{"compound": "amorphous InGaZnO4 with a low mass density of 4.75 g cm⁻³", "system": "metal with the most spin at an O vacancy (charge +1)", "method": "LAK on r2SCAN geometries", "remark": "not checked against measurements; a learned potential made the glass; the isotropic part lacks core polarization; such forms are almost never the stable ones; some sites may ionize in a larger cell", "isotropic hyperfine coupling constant of ¹¹⁵In, mean over 22 sites where the atom is In [MHz]": 3459, "lowest ¹¹⁵In Fermi contact hyperfine coupling over 22 sites where the metal in question is In [MHz]": 1400, "maximum ¹¹⁵In a_iso across the 22 sites where that metal is indium [MHz]": 6931, "variation (1σ) of the isotropic hyperfine coupling constant of the ¹¹⁵In nucleus over 22 sites where that metal is In [MHz]": 1620, "isotropic ¹¹⁵In hyperfine constant averaged over the 7 sites coordinated by 3 O [MHz]": 4562, "isotropic ¹¹⁵In hyperfine constant averaged over the 13 sites coordinated by 4 O [MHz]": 2875}